Computed values

Task: estimate the revTPSS result for a neutral Al vacancy defect (Vac_Al) in MgAl2 (No. 139) (27-atom cell, Mg-rich) (remark: doubtful: it includes the strain energy of another functional's geometry).
Answer: E_f 0.94 eV

Task: estimate the PET-OMat-S (machine-learned potential) result for a neutral interstitial H atom (H_i) in ZrTiS4 (No. 164) (24-atom cell, from the pure elements) (remark: doubtful: it includes the strain energy of another functional's geometry).
Answer: E_f 0.18 eV

Task: estimate the GGA-PBEsol result for a neutral interstitial N atom (N_i) in W2B (No. 140) (under -2% of biaxial strain in the (001) plane, 24-atom cell, B-rich) (remark: doubtful: it includes the strain energy of another functional's geometry).
Answer: E_f 1.98 eV

Task: estimate the GGA-PBEsol result for a neutral Zr vacancy defect (Vac_Zr) in ZrGeTe4 (No. 36) (36-atom cell, from the pure elements) (remark: doubtful: it includes the strain energy of another functional's geometry).
Answer: E_f 4.67 eV

Task: estimate the rev-vdW-DF2 result for a neutral Se vacancy defect (Vac_Se) (site 1 of 4) in TaNbW2Se8 (No. 25) (24-atom cell, from the pure elements).
Answer: E_f 2.50 eV

Q: What does optB88-vdW give for a neutral As vacancy defect (Vac_As) (site 2 of 5) in Ga4AlAs5 (No. 160) (30-atom cell, from the pure elements) (remark: doubtful: it includes the strain energy of another functional's geometry)?
A: The E_f is 2.85 eV.

Task: estimate the GGA-PBE result for a neutral N vacancy defect (Vac_N) in GaN (under +3.6% of biaxial strain in the (0001) plane, 36-atom cell, N-rich).
Answer: E_f 3.39 eV

Q: What does r²SCAN give for a neutral interstitial H atom (H_i) in MoAl5 (No. 182) (36-atom cell, Al-rich)?
A: The E_f is 0.66 eV.

Task: estimate the r2SCAN+D3(BJ) result for a neutral Sn interstitial (Sn_i) in Sc2Au2SnGe (No. 115) (24-atom cell, from the pure elements).
Answer: E_f 2.48 eV

Task: estimate the DFT-LDA result for a neutral Si antisite on the Ge site (Si_Ge) (site 3 of 6) in Ge3Si4 (No. 8) (42-atom cell, Si-rich).
Answer: E_f 0.01 eV

Q: What does GGA-PBEsol give for a neutral interstitial H atom (H_i) in ThOSe (No. 129) (24-atom cell, from the pure elements)?
A: The E_f is 1.68 eV.

Q: What does DFT-LDA give for a neutral Pt vacancy in BaPtSi (P213) (24-atom cell, from the pure elements) (remark: doubtful: it includes the strain energy of another functional's geometry)?
A: The E_f is 3.11 eV.